Simulation summary

Within SOGGA, CuLa$_2$P$_2$O [#12] (-1% biaxial strain in the (001) plane) is found to have a density of electronic states g(E) within roughly 0.4 eV on either side of the Fermi level of 0.164 states/eV per atom.